Simulation summary

## non-crystalline Si$_{3}$N$_{4}$ with 4.3 surface NH$_{2}$ and 4.3 surface NH per square nanometer, trimethylaluminium adsorbed, 1.16 nm² cell
r2SCAN+rVV10 results
remark: one patch of a glass that a learned potential made; the slab has a lower form
shortest aluminum–nitrogen distance, from the molecule to the surface: 2.04 angstrom
net Bader charge of the adsorbed molecule: 0.01 e